First-principles data

TaHgI6 [C2/m] by r²SCAN+rVV10 -> calculated smallest direct gap 0.64 eV, calculated Eg^SOC 0.58 eV